Calculated properties

## hydroxylated wurtzite ZnO(0001), with 5.6 bridging OH per nm², surface Zn atom (bonded to H and 3 O; 1.2 Å below the adsorbate-free surface's top heavy atom) beside reacted trisilylamine (split into H8NSi3 (on O and Zn) and H (on Zn)), coverage 0.92 per nm²
r²SCAN ΔSCF on r²SCAN+rVV10 geometries results
remark: its lab check passed, but had no case like this; the slab has an unscreened polarization field; other products may be lower
final-state relaxation term in BE(Zn 2p3/2) − BE(substrate Zn 2p3/2): -0.23 eV